First-principles data

transition-state theory on optB88-vdW//r²SCAN+rVV10 gives the reaction [C5H14NSi]* + MoCp2H2 → H* + [C5H14NSi]MoH(C5H5)2* (MoCp2H2 = bis(cyclopentadienyl)dihydridomolybdenum) at a full inhibitor layer of (dimethylamino)trimethylsilane (bound by SiMe3(NMe2) → SiC5H14N* + ½ H2; 2.0 per nm²) on bare W(110) (1.48 nm² cell, gas at 10 Pa) (remark: not checked against measurements; a structure isn't fully relaxed; from a constrained structure, not a true saddle; the final products' energy is unknown; with estimated vibrations) a log10 of the net rate per site in s⁻¹ at 150 °C, ignoring competing reactions of -43.2, a log10 of the net rate per site in s⁻¹ at 250 °C, ignoring competing reactions of -35.1 and a log10 of the net rate per site in s⁻¹ at 350 °C, ignoring competing reactions of -29.7. transition-state theory on rev-vdW-DF2//r²SCAN+rVV10 predicts that the reaction [C2H6N]* + Ru(chd)(CO)3 → [C2H6N]Ru(chd)(CO)2* + CO (Ru(chd)(CO)3 = tricarbonyl(1,3-cyclohexadiene)ruthenium) at a full inhibitor layer of bis(dimethylamino)dimethylsilane (bound by SiMe2(NMe2)2 → SiC4H12N* + C2H6N*; 1.1 per nm²), less one molecule per cell, on pristine (100) surface of TiN (lateral cell area 1.78 nm², under 10 Pa of gas) (remark: not checked against measurements; from a constrained structure, not a true saddle; with estimated vibrations) has a log10 of the net rate per site in s⁻¹ at 150 °C, ignoring competing reactions of -17.8, a log10 of the net rate per site in s⁻¹ at 250 °C, ignoring competing reactions of -14.9 and a log10 of the net rate per site in s⁻¹ at 350 °C, ignoring competing reactions of -12.8. transition-state theory on r²SCAN+rVV10 gives the reaction [C2H3O2]* + WF6 → F* + [C2H3O2]WF5 at a full inhibitor layer of acetic acid (bound by AcOH + OH* → C2H3O2* + H2O; 3.4 per nm²), less one molecule per cell, on a-SiO2 with an OH site density of 4.1 sites/nm² (lateral cell area 1.45 nm², under 10 Pa of gas) (remark: not checked against measurements; an unconfirmed saddle; one patch of a glass that a learned potential made; the slab has a lower form; with estimated vibrations) a log10 of the net rate per site in s⁻¹ at 250 °C, ignoring competing reactions of -4.8, a log10 of the net rate per site in s⁻¹ at 400 °C, ignoring competing reactions of -4.2 and a log10 of the net rate per site in s⁻¹ at 550 °C, ignoring competing reactions of -3.8. transition-state theory on rev-vdW-DF2//r²SCAN+rVV10 predicts that the reaction O-H* + WCl5 → O-WCl4* + HCl on a-HfO2 with an OH site density of 6.7 sites/nm² (lateral cell area 1.19 nm², under 10 Pa of gas) (remark: this method missed its lab check on sticking probabilities; a higher saddle may lie on the way; includes a rearrangement of the surface; one patch of a glass that a learned potential made; other bonds change too; the saddle may be that of another motion; with estimated vibrations) has a log10 of the net rate per site in s⁻¹ at 150 °C, ignoring competing reactions of 2.8, a log10 of the net rate per site in s⁻¹ at 250 °C, ignoring competing reactions of 4.0, a log10 of the net rate per site in s⁻¹ at 350 °C, ignoring competing reactions of 4.0 and a log10 of the net rate per site in s⁻¹ at 450 °C, ignoring competing reactions of 4.0. transition-state theory on optB88-vdW//r²SCAN+rVV10 gives the reaction [C2H3O2]* + Hf(OtBu)4 → OtBu* + [C2H3O2]Hf(OtBu)3* (Hf(OtBu)4 = tetrakis(tert-butoxo)hafnium) at a full inhibitor layer of acetic acid (bound by AcOH → C2H3O2* + ½ H2; 7.6 per nm²) on bare Ru(0001) (1.57 nm² cell, gas at 10 Pa) (remark: not checked against measurements; a surface atom is drawn up, over an unknown barrier; from a constrained structure, not a true saddle; its electronic state is in doubt; the final products' energy is unknown; with estimated vibrations) a log10 of the net rate per site in s⁻¹ at 150 °C, ignoring competing reactions of -73.0, a log10 of the net rate per site in s⁻¹ at 250 °C, ignoring competing reactions of -60.1 and a log10 of the net rate per site in s⁻¹ at 350 °C, ignoring competing reactions of -51.2. transition-state theory on HSE06-D3(BJ)//r²SCAN+rVV10 gives the reaction O-H* + MoOCl4 → O-MoOCl3* + HCl at a full inhibitor layer of acetic acid (bound by AcOH + OH* → C2H3O2* + H2O; 5.4 per nm²), less one molecule per cell, on a-Al2O3 with an OH site density of 7.2 sites/nm² (lateral cell area 1.11 nm², under 10 Pa of gas) (remark: not checked against measurements; a surface atom is drawn up, over an unknown barrier; an unconfirmed saddle; one patch of a glass that a learned potential made; the reference layer relaxed to a lower form; the slab has a lower form; with estimated vibrations) a log10 of the net rate per site in s⁻¹ at 250 °C, ignoring competing reactions of -6.9, a log10 of the net rate per site in s⁻¹ at 400 °C, ignoring competing reactions of -5.3 and a log10 of the net rate per site in s⁻¹ at 550 °C, ignoring competing reactions of -4.2. transition-state theory on HSE06-D3(BJ)//r²SCAN+rVV10 predicts that the reaction [C11H19O2]* + MoCl5 → Cl* + [C11H19O2]MoCl4 at a full inhibitor layer of 2,2,6,6-tetramethyl-3,5-heptanedione (enol) (bound by Hthd + NH2* → C11H19O2* + NH3; 1.7 per nm²) on amorphous Si3N4 with 4.3 NH2 and 4.3 NH per nm² (1.16 nm² cell, gas at 10 Pa) (remark: not checked against measurements; a structure isn't fully relaxed; from a constrained structure, not a true saddle; its edge-sharing tetrahedra may be unusually reactive; its electronic state is in doubt; one patch of a glass that a learned potential made; the final products' energy is unknown; the slab has a lower form; with estimated vibrations) has a log10 of the net rate per site in s⁻¹ at 250 °C, ignoring competing reactions of -46.7, a log10 of the net rate per site in s⁻¹ at 400 °C, ignoring competing reactions of -36.7 and a log10 of the net rate per site in s⁻¹ at 550 °C, ignoring competing reactions of -30.4. transition-state theory on r²SCAN+rVV10 gives the reaction [C6H6N]* + Ru(tmm)(CO)3 → [C6H6N]Ru(tmm)(CO)2* + CO (Ru(tmm)(CO)3 = tricarbonyl(trimethylenemethane)ruthenium) at a full inhibitor layer of aniline (bound by aniline + OH* → C6H6N* + H2O; 3.8 per nm²), less one molecule per cell, on disordered RuO2 on Ru(0001) with an OH density of 3.8 nm⁻² (ruthenium native-oxide model) (lateral cell area 1.57 nm², under 10 Pa of gas) (remark: not checked against measurements; a spectator ligand has slipped on or left its metal; from a constrained structure, not a true saddle; one patch of a glass that a learned potential made; the true top may be higher; with estimated vibrations) a log10 of the net rate per site in s⁻¹ at 150 °C, ignoring competing reactions of -24.1, a log10 of the net rate per site in s⁻¹ at 250 °C, ignoring competing reactions of -19.7 and a log10 of the net rate per site in s⁻¹ at 350 °C, ignoring competing reactions of -16.8. transition-state theory on optB88-vdW//r²SCAN+rVV10 predicts that the reaction Ru(EtCp)2 → C14H17Ru* + H* (by C-H scission; Ru(EtCp)2 = bis(ethylcyclopentadienyl)ruthenium) at a full inhibitor layer of acetylacetone (enol) (bound by Hacac → C5H7O2* + ½ H2; 2.7 per nm²), less one molecule per cell, on bare Cu(111) (1.48 nm² cell, gas at 10 Pa) (remark: not checked against measurements; assumes that the H is carried off; the inhibitors move aside, over an unknown barrier; with estimated vibrations) has a log10 of the net rate per site in s⁻¹ at 150 °C, ignoring competing reactions of -9.8, a log10 of the net rate per site in s⁻¹ at 250 °C, ignoring competing reactions of -8.1 and a log10 of the net rate per site in s⁻¹ at 350 °C, ignoring competing reactions of -6.8. transition-state theory on HSE06-D3(BJ)//r²SCAN+rVV10 gives the reaction MoOF4 → MoOF3* + F* on a-TiO2 with an OH site density of 4.1 sites/nm² (lateral cell area 1.46 nm², under 10 Pa of gas) (remark: r2SCAN+rVV10 missed its lab check on sticking probabilities; a lower path may exist; one patch of a glass that a learned potential made; the product can fall back, so it assumes a further step that takes 1 s; with estimated vibrations) a log10 of the net rate per site in s⁻¹ at 150 °C, ignoring competing reactions of -1.1, a log10 of the net rate per site in s⁻¹ at 250 °C, ignoring competing reactions of -2.6, a log10 of the net rate per site in s⁻¹ at 350 °C, ignoring competing reactions of -4.4 and a log10 of the net rate per site in s⁻¹ at 450 °C, ignoring competing reactions of -5.8. transition-state theory on HSE06-D3(BJ)//r²SCAN+rVV10 predicts that the reaction HfCl4 → HfCl3* + Cl* at a full inhibitor layer of butanethiol (bound by BuSH + OH* → C4H9S* + H2O; 5.2 per nm²) on a-InGaZnO4 with an OH site density of 6.9 sites/nm² (lateral cell area 1.16 nm², under 10 Pa of gas) (remark: not checked against measurements; a surface atom is drawn up, over an unknown barrier; from a constrained structure, not a true saddle; in the adsorbed product the ligand only bridges to the surface; one patch of a glass that a learned potential made; the product can fall back, so it assumes a further step that takes 1 s; the slab has a lower form; the top may be a constrained point on the way into the layer; with estimated vibrations) has a log10 of the net rate per site in s⁻¹ at 150 °C, ignoring competing reactions of -9.5, a log10 of the net rate per site in s⁻¹ at 250 °C, ignoring competing reactions of -10.3 and a log10 of the net rate per site in s⁻¹ at 350 °C, ignoring competing reactions of -10.9. transition-state theory on optB88-vdW//r²SCAN+rVV10 gives the reaction Ru(EtCp)2 → Ru(EtCp)* + EtCp* (Ru(EtCp)2 = bis(ethylcyclopentadienyl)ruthenium) at a full inhibitor layer of bis(dimethylamino)dimethylsilane (bound by SiMe2(NMe2)2 → SiC6H17N2* + ½ H2; 2.0 per nm²) on clean Mo(110) surface (lateral cell area 1.54 nm², under 10 Pa of gas) (remark: not checked against measurements; from a constrained structure, not a true saddle; the inhibitors move aside, over an unknown barrier; the product can fall back, so it assumes a further step that takes 1 s; with estimated vibrations) a log10 of the net rate per site in s⁻¹ at 150 °C, ignoring competing reactions of -6.9, a log10 of the net rate per site in s⁻¹ at 250 °C, ignoring competing reactions of -8.2 and a log10 of the net rate per site in s⁻¹ at 350 °C, ignoring competing reactions of -9.2. transition-state theory on optB88-vdW//r²SCAN+rVV10 gives the reaction NH2* + BuPO3H2 → O2P(OH)Bu* + NH3 (BuPO3H2 = butylphosphonic acid) on NH2/NH3-terminated AlN(0001), with NH2 on 3/4 and NH3 on 1/4 of the topmost Al atoms (lateral cell area 1.00 nm², under 10 Pa of gas) (remark: r2SCAN+rVV10 missed its lab check on sticking probabilities; a higher saddle may lie on the way; the polar slab has an unscreened field; with estimated vibrations) a log10 of the net rate per site in s⁻¹ at 150 °C, ignoring competing reactions of -27.9, a log10 of the net rate per site in s⁻¹ at 250 °C, ignoring competing reactions of -23.1, a log10 of the net rate per site in s⁻¹ at 350 °C, ignoring competing reactions of -19.8 and a log10 of the net rate per site in s⁻¹ at 450 °C, ignoring competing reactions of -17.4. transition-state theory on HSE06-D3(BJ)//r²SCAN+rVV10 predicts that the reaction SiMe3(NMe2) → SiMe3* + NMe2* (SiMe3(NMe2) = (dimethylamino)trimethylsilane) on hydroxylated monoclinic ZrO2(-111), with 4.5 bridging OH per nm² (1.33 nm² cell, gas at 10 Pa) (remark: r2SCAN+rVV10 missed its lab check on sticking probabilities; includes a rearrangement of the surface; the product can fall back, so it assumes a further step that takes 1 s; the saddle may be that of another motion; with estimated vibrations) has a log10 of the net rate per site in s⁻¹ at 150 °C, ignoring competing reactions of -4.5, a log10 of the net rate per site in s⁻¹ at 250 °C, ignoring competing reactions of -5.6, a log10 of the net rate per site in s⁻¹ at 350 °C, ignoring competing reactions of -7.2 and a log10 of the net rate per site in s⁻¹ at 450 °C, ignoring competing reactions of -8.4. transition-state theory on optB88-vdW//r²SCAN+rVV10 predicts that the reaction HfI4 → HfI3* + I* on a-Ta2O5 with an OH site density of 4.7 sites/nm² (lateral cell area 1.27 nm², under 10 Pa of gas) (remark: r2SCAN+rVV10 missed its lab check on sticking probabilities; a lower path may exist; includes a surface proton's move; one patch of a glass that a learned potential made; the product can fall back, so it assumes a further step that takes 1 s; the saddle covers only part of the step; the slab has a lower form; with estimated vibrations) has a log10 of the net rate per site in s⁻¹ at 150 °C, ignoring competing reactions of -6.9, a log10 of the net rate per site in s⁻¹ at 250 °C, ignoring competing reactions of -5.9, a log10 of the net rate per site in s⁻¹ at 350 °C, ignoring competing reactions of -5.2 and a log10 of the net rate per site in s⁻¹ at 450 °C, ignoring competing reactions of -4.7.